Simulation summary

With RPBE, we obtain for a (201̄)-oriented La₂NiCu₂ surface (space group C2/m, No. 12) a RPBE E_ads(N₂, molecular) of -0.50 eV.

Calculations on a (112̄1)-oriented ScCoSi surface (space group P6̄2m, No. 189) with RPBE yield a RPBE E_ads(N₂, molecular) of -0.90 eV.

Calculations on a (101)-oriented LaRuAl surface (space group Pnma, No. 62) with RPBE yield a RPBE E_ads(N₂, molecular) of -0.73 eV.

With RPBE, we obtain for a (001)-oriented Pr₄Bi₂O surface (space group I4/mmm, No. 139) a RPBE E_ads(N₂, molecular) of -0.35 eV.

Calculations on a (021)-oriented UHf₃C₄ surface (space group Cmmm, No. 65) with RPBE yield a RPBE E_ads(N₂, molecular) of -0.13 eV.

With RPBE, we obtain for the (110) surface of ScZr5Ru8Bi2 (space group P4/mmm) a RPBE E_ads(N₂, molecular) of -1.14 eV.

With RPBE, we obtain for a (105)-oriented Fe₅Al₄Si surface (space group P4/mmm, No. 123) a RPBE E_ads(N₂, molecular) of -0.39 eV.

Calculations on a (111)-oriented ZrMnNi₄ surface (space group F4̄3m, No. 216) with RPBE yield a RPBE E_ads(N₂, molecular) of -0.41 eV.

With RPBE, we obtain for a (001)-oriented Ho₂Co₂Al surface (space group Immm, No. 71) a RPBE E_ads(N₂, molecular) of -0.45 eV.

Calculations on a (101̄0)-oriented YNi₄Ge surface (space group P6₂22, No. 180) with RPBE yield a RPBE E_ads(N₂, molecular) of -1.13 eV.

Calculations on a (100)-oriented YNiRh₂B surface (space group P4/mmm, No. 123) with RPBE yield a RPBE E_ads(N₂, molecular) of -0.61 eV.

With RPBE, we obtain for a (0001)-oriented Ru₂Ir₃B₃ surface (space group P6₃/mmc, No. 194) a RPBE E_ads(N₂, molecular) of -0.31 eV.

Calculations on a (112̄1)-oriented YCo₃B₂ surface (space group P6/mmm, No. 191) with RPBE yield a RPBE E_ads(N₂, molecular) of -1.11 eV.

With RPBE, we obtain for a (010)-oriented Mn₂Os₃Si surface (space group Immm, No. 71) a RPBE E_ads(N₂, molecular) of -0.41 eV.

Calculations on the (111) surface of Pa4Re7Ge6 (space group Im-3m) with RPBE yield a RPBE E_ads(N₂, molecular) of -1.12 eV.

With RPBE, we obtain for the (101) surface of LaNiCu (space group Pnma) a RPBE E_ads(N₂, molecular) of -0.44 eV.